Simulation summary

1. VPd2Cu intermetallic [P4/mmm, #123], (1 1 0)-oriented surface, 9.6 Å thick: vdW-DF3-opt1 surface energy 2.13 J/m^2
2. Sc7Si2Te2 [Imm2], Br substituting for Te (7-fold site), 1 in 6: rev-vdW-DF2 DOS within ~0.4 eV of E_F 1.029 states/eV per atom